DFT results

C<sub>5</sub>H<sub>7</sub>N<sub>3</sub>O<sub>3</sub> (space group P2<sub>1</sub>/c, monoclinic), P = 4 GPa by r²SCAN+D3(BJ) → minimum optical phonon frequency ω<sub>min</sub> at the Γ point (imaginary modes negative) 43.78 cm⁻¹
C<sub>9</sub>H<sub>5</sub>F<sub>3</sub>MoO<sub>3</sub> (space group P1, triclinic), P = 2 GPa by rVV10 → minimum optical phonon frequency ω<sub>min</sub> at the Γ point (imaginary modes negative) 54.96 cm⁻¹
Ag<sub>5</sub>Au<sub>4</sub> (space group I4/mmm, tetragonal) by EAM (force field) → minimum optical phonon frequency ω<sub>min</sub> at the Γ point (imaginary modes negative) 70.92 cm⁻¹
Ni<sub>5</sub>U (space group F-43m, cubic), +3% biaxial strain in (001), no Poisson relaxation by r2SCAN → minimum optical phonon frequency ω<sub>min</sub> at the Γ point (imaginary modes negative) 86.07 cm⁻¹
NiTiSi<sub>3</sub> (space group Cmmm, orthorhombic) by PBEsol → minimum optical phonon frequency ω<sub>min</sub> at the Γ point (imaginary modes negative) 77.81 cm⁻¹
Ga2AlPS3 (space group Cm) by MACE-MPA-0 (machine-learned potential) → minimum optical phonon frequency ω<sub>min</sub> at the Γ point (imaginary modes negative) 75.19 cm⁻¹
Al<sub>2</sub>Na<sub>2</sub>As<sub>3</sub> (space group P2<sub>1</sub>/c, monoclinic), ε<sub>biax</sub> = -2.4% in the (010) plane by PBEsol → minimum optical phonon frequency ω<sub>min</sub> at the Γ point (imaginary modes negative) 30.66 cm⁻¹
AlCoGe (space group P4/nmm, tetragonal) by MACE-MPA-0 (machine-learned potential) → minimum optical phonon frequency ω<sub>min</sub> at the Γ point (imaginary modes negative) 138.0 cm⁻¹